Calculated properties

| formula | system | theory | distance from As to C (the 4 nearest C) [Å] | stretching force constant between As and C (the 4 nearest C) [eV/Å²] |
|---|---|---|---|---|
| zinc blende SiC | substitutional As on the Si site, net charge +1 e | DFT (r2SCAN) | 1.93 | 10.5 |